At the LDA level, orthorhombic Hf$_{3}$SiC (Cmcm, no. 63) shows a density of states within about 0.2 eV of the Fermi energy of 0.542 states/eV per atom. At the CAM-B3LYP level, trigonal PbTi$_{2}$Sr$_{3}$O$_{9}$ (P$\bar{3}$m1, no. 164) shows a minimum optical phonon frequency ω$_{min}$ at the Γ point (imaginary modes negative) of -78.42 1/cm. At the MACE-MPA-0 (machine-learned potential) level, alpha-Ta$_{2}$C (P$\bar{3}$m1, no. 164) (+1.6% equibiaxial strain in (11$\bar{2}$0), other strain components zero) shows an energy difference ΔE with respect to the unstrained lattice of 14.52 meV/atom and a mean in-plane stress (negative in compression) of 10.00 GPa. At the LDA level, trigonal CaRbSbI$_{6}$ (P312, no. 149) (remark: doubtful: it relaxed to a cell whose proportions differ from the given one's by over 8%; without LO-TO splitting) shows an ω$_{max}$(Γ) of 205 1/cm. At the B3PW91 level, rhombohedral CuSiPS (R3m, no. 160) (at the lattice parameters of CuSiAsS) shows a theoretical smallest valence-to-conduction band gap at the same k-point of 1.676 eV. At the HSE06 level, tetragonal SnBe$_{2}$SiAs$_{4}$ (I$\bar{4}$, no. 82) shows a minimum optical phonon frequency ω$_{min}$ at the Γ point (imaginary modes negative) of 101.1 1/cm. According to LDA, Cd2Hg2ZnSe5 (Cm) (-1.5% biaxial strain in the (001) plane) has a volume per atom of 26.4 Å3/atom. According to PBEsol, trigonal VInCaF$_{6}$ (P312, no. 149) (-2.25% [0001] uniaxial strain) (remark: doubtful: the cell isn't fully relaxed) has a largest on-site spin moment of 1.607 μB, an energy difference ΔE with respect to the unstrained lattice of 0.799 meV/atom and a uniaxial normal stress (compression negative) of -0.556 GPa. At the LDA level, triclinic InLiNa$_{2}$Br$_{2}$Cl$_{4}$ (P1, no. 1) (-0.8% [100] uniaxial strain) shows a volume per atom of 24.3 Å3/atom. According to PET-MAD-S 1.6 (machine-learned potential), Ag2CdSnSeSTe2 (Cm) has a ΔE$_{f}$ of -0.34 eV atom⁻¹. According to HSE06, tetragonal CuRh (I4$_{1}$/amd, no. 141) has a theoretical band gap E$_{g}$ of 0.00 eV. According to LDA, orthorhombic AuSr$_{2}$Sb (Amm2, no. 38) has a ΔE$_{f}$ of -0.92 eV atom⁻¹.